Simulation summary

HSE run on NiAs-type SnPt, +1.5% biaxial strain parallel to (0001), zero out-of-plane strain finished: DOS near E_F (about ±0.2 eV) = 0.311 states/eV per atom, average Fermi velocity = 12.37 10⁵ m/s, strain energy per atom = 8.783 meV per atom, mean biaxial stress (tension positive) = 4.598 GPa
HSE06+BSE run on Ba₂HFI₂ (P4̄m2), uniaxial strain ∥ [110]: -0.8% finished: refractive index at λ = 589 nm from the Bethe–Salpeter equation = 2.256
r2SCAN+rVV10 run on SiGe9 (I-4m2) finished: atomic volume = 22.3 Å³ per atom
HSE run on CoAuBi3 (P21/m) finished: E_f = 0.19 eV per atom